Simulation summary

## low-cristobalite SiO₂(101) with surface chlorine at an areal density of 4.9 nm⁻², surface O atom (bonded to 2 Si; 2.3 Å below the surface's top heavy atom; one of 8 alike)
HSE06 ΔSCF on r2SCAN+rVV10 geometries results
remark: its lab check passed, but had no case like this
E_B(O 1s) (E_vac = 0, calibrated to one experimental line): 538.45 eV
ΔE_B(O 1s) relative to the substrate line: 0.03 eV